## Ir3 Zn1 in Pm-3m, #221
GGA-PBE results
density: 18.46 g/cm³
cohesive energy: 5.70 eV/atom
states at Fermi level: 1.05 per eV per atom

## Ga1 Mn1 O6 Sb2 in P1, #1
HSE06 results
theoretical band gap: 2.41 eV

## Cr1 O6 V1 W1 in P4₂nm, #102
r²SCAN+U results
theoretical band gap: 1.19 eV

## Pt1 S1 in P4₂/m, #84
r²SCAN+rVV10 results
theoretical band gap: 0.47 eV
measured: Pt1 S1 (tetragonal, B17, P42/mmc): optical gap 0.8 eV (polycrystal)

## Mn2 Na1 O6 Pr1 in I4/mmm, #139
r²SCAN results
remark: 4f moments left out
net magnetic moment: 0.00 μB/atom

## Au5 Bi1 K4 in Cm, #8, ISPIN = 1
r²SCAN results
formation energy: -0.37 eV/atom

## Fe1 K1 S2 in C2/c, #15
r²SCAN results
density: 2.64 g/cm³
energy above competing phases: -57 meV/atom
cohesive energy: 3.90 eV/atom
measured: density 2.563 g/cm³

## C54 RuAl₂
GGA-PBE results
density: 6.11 g/cm³
cohesive energy: 5.23 eV/atom
measured: density 6.206 g/cm³ (X-ray)

## B1 H1 Zr1 in R-3m, #166
GGA-PBE results
volume: 9.7 Å³/atom

## Mg5SeS4 in I-4
r²SCANh results
formation energy: -1.64 eV/atom

## Cr1 Cs2 F6 Li1 in P-3m1, #164
r²SCAN+U results
remark: the magnetic order is undecided
largest atomic moment: 2.40 μB
magnetisation: 0.21 T
lead of parallel spins over the best other order: 0.0 meV per magnetic atom

## LiFeSi2O6 in P32
r²SCAN+U results
formation energy: -2.51 eV/atom